When Ag at the Be position in wurtzite beryllium monoxide is calculated with DD-RSH-CAM, the distance between Ag and its nearest neighbor O in the 0 charge state is 1.98 Å, the Ag off-site displacement, q = 0 is 0.08 Å, the distance between Ag and its nearest neighbor O in the -1 charge state is 2.07 Å, the Ag off-site displacement, q = -1 is 0.06 Å, the distance between Ag and its nearest neighbor O in the -3 charge state is 2.10 Å and the Ag off-site displacement, q = -3 is 0.11 Å.
When Ag on La's site in cubic La2O3 (space group Ia-3) (on the 24d site with 6 O neighbours at a mean 2.45 Å) is calculated with r2SCAN (remark: this charge state isn't settled), the distance between Ag and its nearest neighbor O in the -2 charge state is 2.22 Å, the Ag off-site displacement, q = -2 is 0.90 Å, the distance between Ag and its nearest neighbor O in the -4 charge state is 2.52 Å and the Ag off-site displacement, q = -4 is 1.28 Å.